Calculated properties

## Ir(111), with a quarter layer of O in fcc hollows (2×2), surface Ir atom (bonded to 9 Ir, and to Si of the adsorbate; 1.2 Å below the adsorbate-free surface's top heavy atom) beside reacted SiHCl3 (split into Cl2Si (on Ir and O), H (on O) and Cl (on Ir)), coverage 0.98 per nm²
r2SCAN ΔSCF on r2SCAN+rVV10 geometries results
remark: its lab check passed, but had no case like this; other products may be lower
Ir 4f7/2 core-level binding energy relative to EF (calibrated against one experimental peak): 60.61 eV
Ir 4f7/2 core-level shift with respect to the substrate line: -0.20 eV
initial-state part of BE(Ir 4f7/2) − BE(substrate Ir 4f7/2): -0.40 eV
screening component of the substrate-referenced iridium 4f7/2 binding-energy shift: 0.20 eV